According to DFT-r2SCAN, Cu on Nb's site in ferroelectric LiNbO3 in R3c (remark: this charge state isn't settled) has a Bader charge of the Cu atom (defect charge +4) of 1.44 e and a Bader charge of the Cu atom (defect charge +1) of 1.46 e.

At the DFT-r2SCAN level, a copper-for-gallium substitution in luzonite Ga₃AlAs₄ in P4̄3m, cubic (atomically ordered alloy) (remark: this charge state isn't settled) shows a Bader charge of the Cu atom (defect charge 0) of 0.30 e.